Computed values

free-standing (011) slab of polar orthorhombic (Pca21) ZrO2 with 8 cation layers, polar axis c, with 1 × (NH2⁻ added on the positive face and H⁺ added on the negative face) per 38 Å² cell / r2SCAN on r2SCAN+rVV10 geometries (remark: not checked against measurements; sensitive to the arrangement of H) / vacuum level at the polarization's positive face minus that at its negative face: 0.85 eV